When pseudomorphic Cu on graphene (2-ML overlayer) is calculated with r²SCAN+rVV10, the work function is 4.97 eV, the shortest interfacial bond length to substrate C is 3.35 Å, the q_Bader per atom (first layer) is 0.00 e, the size of the outermost atomic layer's Hirshfeld spin moment, per atom is 0.00 Bohr magnetons and the top-layer d-band centroid relative to the Fermi energy is -2.68 eV.
We ran r²SCAN-D4//PBE0-D3(BJ) on the gas-phase reaction ZnMe(OtBu) → Zn(OtBu) + Me (remark: the same calculation in ωB97M-V missed its lab check) and found that its BDE_298 is 294.0 kJ mol⁻¹.
We ran r²SCAN with a full core hole on an O atom (neighbours Zn at 1.97 Å (which has 4 O), In at 2.10 Å (6 O), In at 2.16 Å (5 O), In at 2.31 Å (5 O)) in non-crystalline In–Ga–Zn oxide with [In]:[Ga]:[Zn] = 3:1:2 (quenched sample no. 1, free of defects, convolved with a 1 eV broadening function, energies calibrated on the observed peak of ZnO) (remark: such values missed their lab check; a learned potential made the glass) and found that its onset energy of the oxygen K-edge NEXAFS spectrum at the 0.25 Mb level is 531.67 eV, its E_centroid (O K-edge XAS, 528–548 eV) is 538.46 eV, its energy position of peak 1 of 4 in the O K-edge X-ray absorption near-edge structure is 533.1 eV, its O K-edge photoabsorption peak location (no. 2 of 4) is 535.7 eV, its hν at O K-edge XAS peak 3 of 4 is 539.8 eV and its 4th peak energy in O K-XANES (of 4 peaks) is 545.4 eV.
We ran RPBE//rev-vdW-DF2 on Co(0001) with adsorbed CHOH (remark: the same calculation in rev-vdW-DF2 missed its lab check; some starts fell apart, so it may be short-lived) and found that its formation energy taking CH4(g), H2O(g) and H2(g) as reference states is 2.29 eV.
We ran rev-vdW-DF2 on the reaction Ni(acac)* + H* → Ni* + Hacac* on Al/Ni-terminated NiAl(110) (Hacac: acetylacetone (enol), acac: acetylacetonate) (remark: this method missed its lab check; the saddle is only one stage's, and another may be higher; DFT didn't follow the whole path) and found that its energy barrier measured from the isolated adsorbed reactants is 1.52 eV.
We ran transition-state theory on ωB97M-V//r²SCAN+rVV10 on bis(ethylcyclopentadienyl)ruthenium adsorbed on a full inhibitor layer of pivalic acid (bound by tBuCOOH + NH2* → C5H9O2* + NH3; 3.4 per nm²) on amorphous Si3N4 with 4.3 NH2 and 4.3 NH per nm² (1.16 nm² cell, gas at 10 Pa) (remark: not checked against measurements; one patch of a glass that a learned potential made; the slab has a lower form; with estimated vibrations) and found that its lg θ_eq for molecular adsorption at 250 °C, with no reactions considered is -8.1.
We ran B3LYP-D4/C-PCM on the hydrolysis of the Si–O bond in SiH(OSiH3)2–OSiH3 (hydrogen silsesquioxane cluster model) in water (microsolvated by 3 additional waters, in pure water, associative channel) (remark: this method missed its lab check) and found that its Gibbs free energy increase at 25 °C between the two points that define the ωB97M-V barrier is 94.4 kJ mol⁻¹.
We ran r²SCAN+rVV10 on a cluster of 6 cobalt atoms on an octahedrally coordinated (1T) HfS2 monolayer (unreacted with the surface) (remark: this method missed its lab check; a larger cell may hold a lower, longer shape; rests on an intact structure that is metastable against reacting with the surface; the flat form isn't level) and found that its energy of the heaped or upright form less the flat-lying form is -0.18 eV.
When gaseous Al(C5Me5) (name: (pentamethylcyclopentadienyl)aluminium) is calculated with ωB97M-V//ωB97X-D3(BJ), the Al 3s character of the vertically ionized orbital is 70 %, the Al 3p character of the vertically ionized orbital is 18 %, the C 2p character of the vertically ionized orbital is 9 % and the hole-orbital RMS radius (vertical ionisation) is 1.8 Å.
We ran DFT-PBEsol on polar orthorhombic Hf0.5Zr0.5O2 (space group 29) with cation-site Sr at 3.12% and compensating O vacancies on 1.56% of the O sublattice (fully relaxed, one Zr16Hf15SrO63 special quasirandom structure (SQS), single-domain, x_1 along the long axis and x_3 along P, with P referenced to fluorite) (remark: not checked against measurements) and found that its stiffness coefficient C11 is 360 GPa, its stiffness coefficient C22 is 364 GPa, its stiffness coefficient C33 is 360 GPa, its stiffness coefficient C23 is 122 GPa, its stiffness coefficient C13 is 114 GPa and its stiffness coefficient C12 is 143 GPa.
We ran r²SCAN+rVV10//rev-vdW-DF2 on atomic I adsorbed on Si-terminated MnP-type RhSi(011) (axes b < a < c) (remark: the same calculation in rev-vdW-DF2 missed its lab check) and found that its chemisorption or physisorption energy (negative if bound) is -2.59 eV and its formation energy with HI(g) and H2(g) as reference states is -1.50 eV.
When Ag [Fm-3m] (under uniaxial tension along [110], all other stress components relaxed) is calculated with DFT-r2SCAN, the true stress at 1% elongation is 0.68 GPa, the true stress at 2.5% elongation is 1.54 GPa, the true stress at 5% elongation is 2.41 GPa, the true stress at 6.2% elongation is 2.60 GPa, the true stress at 6.9% elongation is 2.64 GPa and the true stress at 7.5% elongation is 2.67 GPa.